Calculated properties

Task: estimate the HSE06@PBE result for CdTe (110) (11.4 Å thick film).
Answer: theoretical smallest direct gap 2.042 eV
In the lab, bulk CdTe (F-43m) shows a band gap of 1.49 eV (300 K).

Q: What does PBEsol give for the (101) surface of EuCo2As2 [I4/mmm] (7.4 Å film) (remark: doubtful)?
A: The average DOS within approximately ±0.2 eV of the Fermi level is 1.134 states/eV per atom and the spin polarization near the Fermi level is 57.70 %.

Q: What does LDA give for Cd2PCl (11-20) [P3m1] (4.3 Å thick film) (remark: doubtful: it includes the strain energy of another functional's geometry)?
A: The surface energy σ is 0.24 J/m^2.

Q: What does r2SCAN+D3(BJ)-ATM give for a neutral Ti monovacancy in TiO2 [P3121] (supercell of 27 atoms, under oxygen-rich conditions) (remark: doubtful: it includes the strain energy of another functional's geometry)?
A: The formation energy is 5.59 eV.

Q: What does PET-OMat-S (machine-learned potential) give for TiIrSi2 [P21/m] (remark: without LO-TO splitting)?
A: The maximum zone-center phonon frequency (no LO-TO splitting) is 419 cm⁻¹.

Task: estimate the HSE06@PBE result for ordered Mg0.6Zn0.4O (010) [Immm] (4.2 Å thick film).
Answer: electron affinity 2.50 eV

Q: What does PW91 give for ordered Ba0.5Ca0.5SnO3 [Fm-3m]?
A: The average volume per atom is 13.9 Å³/atom.

Task: estimate the EAM (force field) result for Ag4Al (10-11) [R-3m] (5.0 Å thick film).
Answer: surface energy σ 1.08 J/m^2

Task: estimate the rVV10 result for a neutral H interstitial in GeSb2Se2Te2 [R3m] (28-atom cell, from the pure elements).
Answer: formation energy 0.79 eV

Q: What does LDA give for ordered HgSe0.75S0.25 [P-43m]?
A: The HgS–HgSe mixing energy (F-43m endmembers as reference) is 3.304 meV atom⁻¹.

Task: estimate the PBEsol result for TiCrC2 (11-20) [R-3m] (4.4 Å thick film) (remark: doubtful).
Answer: average DOS within approximately ±0.2 eV of the Fermi level 0.596 states/eV per atom

Task: estimate the HSE06 result for a sheet of CuI [P3m1] (1 layer).
Answer: theoretical smallest direct gap 3.305 eV
As measured, bulk CuI (zincblende, F-43m) has a band gap of 3.1 eV.

Q: What does LDA give for Mo2N (10-11) [R-3m] (4.9 Å thick film)?
A: The surface energy σ is 2.63 J/m^2.

Task: estimate the PBEsol result for chalcopyrite CdGeAs2 (110) (12.6 Å thick film).
Answer: electron affinity 4.41 eV

Q: What does optB88-vdW give for a neutral Ga vacancy in GaAl2P2Sb [P3m1] (24-atom cell)?
A: The theoretical largest spacing between adjacent energy levels near the Fermi level is 0.513 eV and the theoretical E_gap (HOMO-LUMO) is 0.000 eV.

Task: estimate the PBEsol result for C-site N in Ti4Al2BC [P-3m1] (1/4 substitution).
Answer: average DOS within approximately ±0.4 eV of the Fermi level 0.563 states/eV per atom

Task: estimate the vdW-DF result for ordered Cs0.5KRb0.5NO8Br [C222].
Answer: average volume per atom 17.3 Å³/atom

Q: What does LDA give for TiTaSi4 (110) [F222] (4.1 Å thick film)?
A: The vacuum work function is 4.08 eV.

Q: What does PBE+D3(BJ) give for Al substituting for Zn (site 1 of 3) in Cd3Zn3S5Te [P3m1] (1 in 9) (remark: doubtful: it includes the strain energy of another functional's geometry)?
A: The ΔE_sub is 0.56 eV.

Task: estimate the LDA result for Y2ClF (11-20) [R3m] (5.5 Å thick film) (remark: doubtful: it includes the strain energy of another functional's geometry).
Answer: surface energy σ 0.91 J/m^2

Task: estimate the LDA result for a neutral Y antisite on the Sc site (site 1 of 3) in YSc3AlN5 [Cm] (vs. pure elements, 30 atoms/cell) (remark: doubtful: it includes the strain energy of another functional's geometry).
Answer: formation energy 0.77 eV

Q: What does PET-OMat-S (machine-learned potential) give for orthorhombic Cu2GeSe3 (100) [Imm2] (10.1 Å thick film)?
A: The surface energy σ is 0.28 J/m^2.

Q: What does PBE give for C-site N (site 1 of 2) in HfTa2C3 [C2/m] (1/15 substitution)?
A: The average DOS within approximately ±0.4 eV of the Fermi level is 0.281 states/eV per atom.

Q: What does PBE+D3(BJ) give for Li4Mg8Ga3Ag [Pm-3m] (remark: doubtful: it includes the strain energy of another functional's geometry)?
A: The LiMg2Ag–LiMg2Ga mixing energy (Fm-3m endmembers as reference) is -17.75 meV atom⁻¹.

Q: What does LDA give for P-site As (next to 3 Ru and 6 Zr) in h-ZrRuP (doped with 16.7% arsenic)?
A: The average DOS within approximately ±0.4 eV of the Fermi level is 0.540 states/eV per atom.

Q: What does AM05 give for o-HfO2 (100) [Pca21] (5.2 Å thick film)?
A: The electron affinity is 3.08 eV.
In the lab, HfO2 (phase not stated) shows an electron affinity of 2.7 eV.

Q: What does PBE+D3 give for MgZn5O6 [P3m1]?
A: The theoretical largest spacing between adjacent energy levels near the Fermi level is 1.204 eV and the theoretical E_gap (HOMO-LUMO) is 1.204 eV.

Task: estimate the r2SCAN result for the (001) surface of Ni3In2Sb2 [C2/m] (5.0 Å film).
Answer: average DOS within approximately ±0.2 eV of the Fermi level 0.593 states/eV per atom

Q: What does PBEsol give for a neutral C interstitial in HfZrN2 [R-3m] (28-atom cell, from the pure elements)?
A: The formation energy is 4.34 eV.

Task: estimate the PBE result for SnPb3Se4 [Pm-3m] (remark: doubtful: it includes the strain energy of another functional's geometry).
Answer: PbSe–SnSe mixing energy (Fm-3m endmembers as reference) 5.005 meV atom⁻¹

Q: What does PET-OMat-S (machine-learned potential) give for NbMoPd2Si2 (100) [Pmn21] (5.6 Å thick film)?
A: The surface energy σ is 2.15 J/m^2.

Task: estimate the MACE-MPA-0 (machine-learned potential) result for ordered SbGaSe2Te0.5S0.5 [Pm] (remark: doubtful: it includes the strain energy of another functional's geometry).
Answer: enthalpy of formation -0.28 eV per atom